Calculated properties

Formula; Symmetry; Theory; Remark; Energy of formation [eV/atom]
trigonal S4 Se4 Ta1 W3; P3m1; DFT (PBEsol); doubtful: it includes the strain energy of another functional's geometry; -0.8